Simulation summary

| Crystal | Functional | Remark | Base-10 logarithm of the forward reaction rate constant in s⁻¹ at 200 °C | Base-10 logarithm of the forward reaction rate constant in s⁻¹ at 300 °C | Base-10 logarithm of the forward reaction rate constant in s⁻¹ at 400 °C | 300 °C reverse rate constant per site at unit coverages, log10(k/s⁻¹) | log10 of the reactive uptake coefficient per gas-surface collision at T = 300 °C |
|---|---|---|---|---|---|---|---|
| conversion of the ring species cyclo[CH(CH2CH3)CH2CH2CH2CH2CH2]* to cyclo[C(CH2CH3)CH2CH2CH2CH2CH2]* with release of H* onto Ru(0001) | harmonic transition-state theory on r2SCAN+rVV10//rev-vdW-DF2 | the same calculation in rev-vdW-DF2 missed its lab check on barriers | 4.6 | 6.1 | 7.2 | 5.3 | -0.4 |